Relaxed structures from a DFT study of interstitial In near the interface of amorphous Al2O3 on amorphous InGa3Zn2O8

They can include metastable forms and reference structures, such as a clean host or a free molecule. Learned potentials proposed many of the starting structures, and made any amorphous part.

A periodic cell (Al104Ga60In21O316Zn40, charge +3), relaxed in HSE06:
541
Lattice="11 11 0 -11 11 0 0 0 25.3497" pbc="T T T"
O 7.868 9.362 0.248
Ga -2.621 4.054 0.328
O -3.094 9.327 0.26
O 0.357 9.903 0.331
Ga -2.573 15.06 0.303
O 0.32 20.978 0.321
In 2.551 3.915 0.413
In 2.552 14.87 0.425
Zn 7.497 11.283 0.637
O 5.555 7.2 0.678
Zn -3.425 11.258 0.66
Zn -7.395 11.719 0.726
Zn 3.689 11.653 0.719
O -5.348 7.129 0.791
Ga -5.443 16.221 0.932
Ga 3.506 7.337 1.001
Ga -1.361 9.096 0.96
Ga 5.54 16.185 0.956
Ga 3.409 18.303 1.036
Ga -1.387 20.136 0.976
O 3.711 5.456 1.139
O 3.682 16.442 1.144
O -1.975 5.575 1.16
O 1.591 7.735 1.199
O -5.157 14.193 1.177
O 5.847 14.155 1.195
O -1.976 16.552 1.191
In 0.033 17.224 1.23
O 1.517 18.756 1.23
In 0.061 6.231 1.274
O -2.002 2.92 1.628
O -1.992 13.886 1.598
Zn -0.062 2.947 1.737
O -7.691 10.128 1.739
O -7.98 13.334 1.686
O 3.054 13.274 1.679
Zn -0.05 13.903 1.682
O 0.384 1.073 1.805
O 3.356 10.079 1.755
O 0.396 12.037 1.778
Zn -9.534 9.72 1.935
Zn 1.514 9.658 1.946
O -1.971 10.559 2.136
O 9.008 10.582 2.146
O -4.698 11.34 2.141
O 6.282 11.339 2.176
O 0.821 4.526 2.341
O 0.829 15.494 2.288
O -1.098 18.832 2.348
O -1.067 7.822 2.356
Ga -4.933 13.08 2.588
Ga 6.058 13.078 2.631
O -4.991 5.454 2.791
Zn -2.623 6.432 2.825
O -7.051 7.817 2.755
O 3.981 7.804 2.782
O -4.972 16.512 2.758
Zn -2.633 17.462 2.817
O 7.258 8.024 3.044
O -3.729 7.996 3.077
Ga -5.358 7.247 3.249
Ga -0.673 11.387 3.155
Ga 10.303 11.413 3.167
Ga 5.657 7.273 3.344
Zn -2.308 14.659 3.306
Zn -2.321 3.638 3.359
Ga -7.118 9.887 3.45
In -3.694 10.004 3.438
Ga 3.915 9.869 3.476
In 7.315 10.024 3.453
Ga -8.156 13.034 3.461
Ga 2.858 13.005 3.455
O 0.424 9.86 3.617
O 0.391 20.869 3.608
O -6.319 13.535 3.833
O 0.998 6.756 3.893
O -3.699 13.417 3.911
O 4.677 13.524 3.877
Zn -6.2 15.568 3.87
Zn 4.799 15.555 3.935
O 0.976 17.73 3.873
Ga -0.236 8.106 3.988
O 7.288 13.396 3.961
Ga -0.245 19.098 3.968
Ga 1.31 4.85 4.089
O 2.915 11.345 4.129
O -8.106 11.369 4.126
Ga 1.295 15.822 4.053
O -1.003 1.868 4.303
O -2.3 5.234 4.338
Zn 2.85 7.148 4.315
O -0.985 12.848 4.282
O -2.292 16.241 4.306
Zn 2.83 18.136 4.304
O -5.549 9.783 4.379
O 5.477 9.78 4.42
O 1.78 13.957 4.544
O 1.781 2.981 4.569
O 3.151 5.224 4.673
O 3.123 16.208 4.676
O -2.358 10.666 4.922
O -8.021 8.926 4.99
O 3.027 8.916 5.034
O 8.637 10.671 4.955
O -5.836 7.208 5.094
Zn 1.677 10.336 5.141
Zn -9.361 10.356 5.118
O 5.226 7.218 5.167
Ga -2.687 12.505 5.197
Ga 8.308 12.501 5.255
Ga -5.524 13.443 5.545
O -0.943 8.02 5.639
Ga 5.473 13.426 5.593
O -5.089 15.242 5.589
O 5.901 15.229 5.645
O -0.968 19.006 5.617
O 0.545 4.723 5.817
O 0.528 15.692 5.781
Zn -0.326 2.963 5.878
Ga -6.356 8.832 5.923
Zn -0.317 13.929 5.862
Ga 4.694 8.855 5.982
O -4.348 12.159 6.106
In -3.215 4.991 6.235
O 6.658 12.165 6.19
In -3.206 15.988 6.188
Zn 4.809 5.835 6.384
Zn 4.79 16.878 6.382
O -2.248 2.859 6.519
In 2.441 3.851 6.515
O -2.262 13.861 6.475
In 2.441 14.857 6.491
Zn -0.24 6.341 6.612
Zn -0.26 17.313 6.56
In 9.057 9.52 6.683
In -1.903 9.554 6.67
O 0.669 10.297 6.723
O -6.963 13.421 6.711
O 4.018 13.412 6.746
O 0.584 21.3 6.675
O -6.469 10.422 6.953
O 4.54 10.446 7.018
O 7.031 9.131 7.201
O -3.917 9.161 7.209
Ga -4.706 10.802 7.336
O 0.937 2.494 7.439
Ga 6.316 10.806 7.441
O 0.944 13.499 7.439
O 1.333 18.048 7.415
O -1.813 5.739 7.477
O 1.329 7.061 7.531
O -1.817 16.708 7.453
O -4.704 6.01 7.618
O -4.686 16.956 7.641
O 3.638 5.062 7.718
O -6.778 8.016 7.712
Zn -9.531 11.631 7.705
O 3.633 16.07 7.717
Ga 0.844 19.737 7.718
O 4.232 8.034 7.758
Ga 0.896 8.769 7.809
Zn 1.512 11.649 7.754
O -2.145 11.258 8.024
O 8.747 11.204 8.084
O -0.881 8.864 8.42
Ga -6.596 12.876 8.418
In -3 13.197 8.419
O -0.902 19.791 8.4
Ga 4.402 12.903 8.463
In 7.98 13.205 8.471
Ga -7.161 9.742 8.606
Zn 2.916 6.692 8.67
In -4.84 7.804 8.742
Ga 3.857 9.762 8.666
O -4.909 12.134 8.666
O 6.074 12.155 8.747
Zn 2.85 17.692 8.652
In 6.149 7.782 8.765
O -7.9 11.692 8.831
O -8.967 9.433 8.888
O 3.104 11.725 8.919
Ga -5.578 15.786 8.92
Ga 5.396 15.815 8.889
O -3.923 3.987 9.025
O 2.067 9.437 9.02
O -3.904 14.945 9.114
Ga 0.331 2.744 9.206
Zn -2.234 5.111 9.231
Ga 0.339 13.732 9.203
Zn -2.279 16.135 9.209
O -1.396 3.207 9.508
O -1.39 14.199 9.493
O -5.566 9.652 9.61
O 5.46 9.671 9.65
O -6.547 14.249 9.63
O 0.191 0.866 9.656
Ga -1.422 10.922 9.726
O 0.236 11.863 9.675
O 4.438 14.291 9.659
O 1.585 3.948 9.823
Ga -1.503 7.856 9.806
Ga 9.521 10.951 9.78
Ga -1.508 18.864 9.845
O -6.171 6.293 9.907
O 4.848 6.265 9.912
O -3.212 7.238 9.899
O 1.56 14.932 9.873
O -3.227 18.255 9.917
O -0.858 6.242 10.316
Zn -9.16 10.983 10.267
O -0.95 17.206 10.347
Zn 1.884 11.046 10.388
Zn -4.75 11.208 10.511
O -2.825 11.962 10.503
Zn 6.221 11.243 10.604
O 8.162 12.015 10.563
O 2.074 17.865 10.613
O 2.291 6.883 10.74
Ga 3.045 3.303 10.8
Ga 3.048 14.34 10.846
O -1.235 9.425 10.893
O -1.238 20.445 10.908
In 0.778 5.405 11.183
In 0.696 16.379 11.194
O -8.117 9.78 11.299
O 2.913 9.879 11.469
O -8.628 12.712 11.467
In -1.971 13.624 11.542
In -1.895 2.622 11.63
O 2.363 12.809 11.636
Zn -3.259 6.287 11.673
Ga 4.26 6.399 11.676
Zn -3.284 17.344 11.707
Ga 4.382 17.375 11.685
Ga 2.105 19.263 11.837
O -0.06 3.57 12
O 3.51 4.638 12.003
Ga 2.21 8.317 11.964
O -5.802 11.998 11.975
O -0.109 14.482 12.023
O 3.512 15.687 12.039
O -2.853 4.46 12.096
O 5.243 12.079 12.081
O -2.825 15.493 12.169
O 5.939 6.93 12.345
O -4.99 6.956 12.351
Zn -7.452 11.157 12.448
Zn 3.581 11.265 12.623
Ga 1.002 1.508 12.74
Ga -1.149 8.92 12.672
O -0.81 12.079 12.722
Ga -1.221 20.051 12.739
O -0.78 1.102 12.752
O -2.546 7.763 12.884
Ga 0.963 12.615 12.899
O 3.451 18.486 12.888
O -2.632 18.875 12.903
O 0.551 19.245 12.949
O 0.602 8.26 12.969
O 3.443 7.469 13.068
O 0.713 5.604 13.297
Ga -4.995 12.898 13.293
O 0.494 16.568 13.327
Ga 6.14 12.923 13.397
O -3.154 12.991 13.369
Ga -4.259 8.256 13.482
Ga 6.598 8.262 13.474
O -9.136 11.01 13.472
O 1.877 11.18 13.641
O 7.981 13.124 13.586
O -4.288 10.091 13.72
O -5.066 14.687 13.712
O 5.986 14.732 13.679
Al -0.154 15.01 13.719
Al 0.097 4.033 13.757
Al -3.182 4.12 13.797
Zn 4.08 4.266 13.751
O 6.462 10.055 13.768
Al -3.3 15.159 13.819
Zn 4.115 15.184 13.761
O 1.286 2.753 14.002
Ga -2.029 11.638 14.053
O -1.36 9.924 14.199
Al 0.698 7.014 14.276
O 9.691 10.046 14.282
O 0.979 13.819 14.285
Al 0.661 18.001 14.268
O -1.491 4.011 14.543
Ga 9.379 11.976 14.501
Al -7.263 7.528 14.654
O -1.656 14.836 14.657
O -3.489 5.645 14.761
O -3.54 16.634 14.822
Al 3.705 7.522 14.885
O -5.235 7.672 15.024
O -5.551 12.377 15.025
O 4.239 16.782 15.011
O 4.189 5.724 15.09
O 5.716 7.667 15.085
O -7.67 9.281 15.066
Al -9.069 10.441 15.103
O 5.472 12.419 15.112
O 3.216 9.348 15.156
Al -4.561 10.897 15.239
O 2.117 17.838 15.204
O 2.047 6.794 15.341
O -0.718 7.299 15.26
Al 1.906 10.597 15.27
Al 6.407 10.894 15.284
O -0.748 18.26 15.256
O 3.24 3.423 15.424
O 3.327 14.492 15.469
Al -5.087 5.819 15.589
Al -1.109 9.017 15.717
Al -5.123 16.804 15.721
Al -1.073 19.994 15.69
O -0.488 1.887 15.843
Al 1.413 2.467 15.77
Al 2.483 5.08 15.827
Al -2.285 6.545 15.778
O -2.917 11.434 15.776
O 8.036 11.372 15.847
Al -2.326 17.523 15.84
O 0.773 4.258 15.867
Al 2.668 16.228 15.916
O -8.757 11.911 16.004
Al 1.358 13.686 16.037
O 0.604 20.632 16.045
O -2.743 8.304 16.079
O 8.299 8.317 16.096
O 0.488 9.808 16.109
Al -6.283 13.695 16.085
O 2.162 12.092 16.197
Al 4.793 13.748 16.178
Al -1.123 3.592 16.326
O 1.075 15.467 16.313
O -5.254 9.879 16.432
O 5.647 9.883 16.499
Al -1.536 14.575 16.457
O 5.86 15.166 16.48
O -0.411 13.217 16.579
O -5.289 15.139 16.569
Al -4.488 8.256 16.725
Al 6.588 8.348 16.661
Al -6.91 9.422 16.659
Al 3.983 9.411 16.752
O -2.818 2.879 16.914
O -1.938 5.196 16.905
O 4.007 7.691 17.028
O -1.833 16.251 16.987
O -4.189 6.424 17.107
O -3.069 13.833 17.114
O -4.248 17.567 17.12
O -6.626 7.792 17.167
Al -3.599 4.411 17.335
Al -2.943 12.112 17.44
Al 8.076 12.214 17.413
O -6.664 12.848 17.538
O 2.588 5.236 17.565
O -8.06 10.189 17.628
O 1.593 2.544 17.723
O 2.855 10.264 17.698
O 4.349 13.019 17.701
O 2.938 16.465 17.669
Al 1.177 20.608 17.773
Al 1.045 9.71 17.854
Al -8.284 12.005 17.866
Al -4.214 14.897 17.947
Al 2.734 6.94 17.985
Al 2.692 12.123 18.007
O 1.612 13.728 18.03
O 1.38 8.006 18.146
O -0.592 3.494 18.183
Al 1.479 15.56 18.235
Al 3.177 18.11 18.241
O 1.636 18.961 18.209
Al 1.214 4.304 18.333
O -4.405 11.582 18.254
O 6.629 11.705 18.289
O -4.086 8.594 18.439
O 6.918 8.69 18.398
O -0.701 9.191 18.416
O 9.46 11.781 18.44
Al -0.088 12.904 18.382
O -0.585 20.068 18.375
Al -0.003 1.804 18.498
O 0.226 5.766 18.639
O -10.009 11.213 18.575
O -1.641 11.793 18.58
O 0.196 16.78 18.569
O 0.934 11.346 18.672
O -1.081 14.407 18.808
Al -1.501 16.21 18.827
Al -3.77 17.97 18.829
Al -1.452 5.094 18.92
Al -3.672 6.876 18.885
O -3.382 4.781 19.047
O -1.933 6.889 19.036
Al -0.2 7.491 18.992
Al 0.069 18.49 19.023
Al -5.836 12.644 19.127
O -3.439 16.005 19.086
Al 5.248 12.669 19.216
Al -4.498 10.124 19.335
Al 6.486 10.188 19.332
Al 9.583 10.271 19.414
O -5.155 14.324 19.374
O -2.045 17.97 19.409
Al -1.509 10.286 19.526
O -7.52 11.96 19.633
O 3.3 6.746 19.652
O 3.397 12.041 19.739
O 4.901 9.36 19.823
O -6.04 9.446 19.903
O 3.594 17.938 19.921
O -4.951 6.426 20.021
O 5.886 6.608 19.971
O 1.923 4.176 20.054
O 2.029 15.424 20.101
O 0.53 1.909 20.206
O 8.032 10.149 20.232
O 6.131 13.907 20.2
Al 4.587 7.733 20.347
O -3.037 10.054 20.355
O 0.485 13.035 20.379
Al -4.697 4.7 20.518
Al -9.918 11.183 20.458
Al 1.073 11.203 20.532
O 5.722 11.499 20.535
O -5.14 11.813 20.55
Al -4.893 15.867 20.472
O -8.784 9.782 20.618
O 2.206 9.765 20.617
O -1.14 4.782 20.659
O 0.233 7.55 20.723
Al -7.157 10.547 20.701
Al 3.894 10.588 20.689
O -1.169 16.119 20.69
O 0.481 18.502 20.717
Al 2.92 5.433 20.772
Al -5.91 7.834 20.763
O -0.514 10.488 20.922
In -1.295 14.091 20.906
Al 3.118 16.596 20.925
O -0.473 21.406 20.877
Al 1.615 14.114 21.207
Al 1.362 2.983 21.269
O 4.444 4.644 21.316
Al -2.363 17.449 21.265
O 4.515 15.622 21.408
Al 0.087 5.872 21.518
Al 1.77 8.179 21.565
Al 6.734 12.692 21.574
Al 1.924 19.248 21.64
O 7.75 7.899 21.75
Al 0.283 16.919 21.67
O 3.695 8.068 21.848
O -4.535 8.245 21.81
O -3.691 16.215 21.818
O 1.84 6.22 21.908
Al 7.982 9.613 21.925
Al -4.253 12.389 21.904
O -3.684 4.917 22.041
O -7.25 8.249 22.004
Al -3.346 9.438 22.008
O -2.535 12.938 22.03
O 8.411 13.385 22.021
Al -2.002 4.255 22.125
O 1.995 17.27 22.112
O -9.812 11.571 22.228
O 1.157 11.469 22.311
O 2.852 13.51 22.306
O -8.173 13.56 22.264
O 0.454 14.983 22.302
O 0.408 3.913 22.394
O 4.013 10.926 22.487
O -6.987 10.993 22.48
O 7.026 10.993 22.626
O -1.113 17.494 22.631
Al -0.271 10.249 22.702
Al 4.329 14.435 22.711
Al -6.709 14.479 22.666
Al -0.155 21.392 22.71
O -1.121 5.998 22.838
O -1.791 9.083 22.814
O -4.115 10.872 22.828
O -5.163 13.61 22.793
O 5.766 13.439 22.874
O 9.346 9.433 23.04
O 0.934 8.878 23.069
Al -8.367 11.947 23.069
Al 2.629 11.859 23.088
O 1.019 19.988 23.089
O 5.15 6.305 23.408
Al -4.232 16.798 23.437
Al -4.315 5.793 23.454
O -5.941 6.273 23.521
Al 4.308 7.79 23.467
Al 5.482 10.752 23.498
Al -1.646 7.475 23.617
Al -6.703 7.801 23.586
Al -1.724 18.758 23.647
Al -5.679 10.663 23.655
Al 8.899 12.879 23.658
Al -2.049 12.838 23.779
O -1.634 3.678 24.011
O 5.548 9.033 23.956
O -0.823 11.574 24.014
O 10.233 11.757 23.965
Al 0.15 4.047 24.095
O -3.309 7.098 24.111
O -1.553 14.538 24.123
Al 0.169 14.916 24.062
O -3.263 18.068 24.239
O -5.59 9.046 24.292
O -6.824 14.521 24.418
O 4.179 14.454 24.465
O 3.002 7.99 24.615
O 2.261 11.508 24.729
O -8.805 11.63 24.702
O 2.947 18.97 24.686
O -4.234 4.602 24.849
Al 1.188 8.406 24.809
O -3.439 12.808 24.825
Al 5.833 13.53 24.777
Al -5.184 13.595 24.759
O -4.205 15.585 24.808
Al 1.152 19.469 24.824
O 5.255 11.78 24.907
O -5.884 11.9 24.866
O 7.622 12.875 24.858
O 0.963 16.175 24.948
O 1.025 5.257 24.983
O -0.595 7.731 25.015
O -0.611 18.783 25.029
Al 6.66 8.188 25.094
O 0.775 13.602 25.072
O 0.682 2.725 25.157
Al -4.313 8.147 25.162
Al 0.532 0.856 25.319
Al 0.588 11.747 25.314
